{"formula": "hcp thulium", "lab value": "ordered moment = 7 μB (hexagonal, for Tm, neutron diffraction)", "xc": "PBE0", "remark": "4f moments left out", "Tm spin moment [μB]": 0.38}